Calculated properties

α-cristobalite SiO2(101) with 4.9 Cl per nm², MoOCl4 adsorbed, 1.63 nm² cell by transition-state theory on ωB97M-V//r2SCAN+rVV10 (remark: not checked against measurements) → lg(k_des/s⁻¹), molecular desorption, T = 150 °C 11.6, lg(k_des/s⁻¹), molecular desorption, T = 250 °C 12.6
TiN(111), with a full layer of O in the places of the next N, and H on one O in three, tetrakis(dimethylamido)hafnium adsorbed on a full inhibitor layer of 3-hexyne (bound by hexyne + H* → C6H11*; 3.1 per nm²), less one molecule per cell,, 1.62 nm² cell by transition-state theory on optB88-vdW//r2SCAN+rVV10 (remark: not checked against measurements; with estimated vibrations) → lg(k_des/s⁻¹), molecular desorption, T = 150 °C 10.5, lg(k_des/s⁻¹), molecular desorption, T = 250 °C 12.2
bare ruthenium(0001), tricarbonyl(trimethylenemethane)ruthenium adsorbed on a full inhibitor layer of butyltrihydroxysilane (bound by Si(nBu)(OH)3 → SiC4H11O3* + ½ H2; 5.1 per nm²), less one molecule per cell,, 1.57 nm² of surface per supercell by transition-state theory on r2SCAN+rVV10 (remark: not checked against measurements; the reference layer relaxed to a lower form; with estimated vibrations) → lg(k_des/s⁻¹), molecular desorption, T = 150 °C 12.3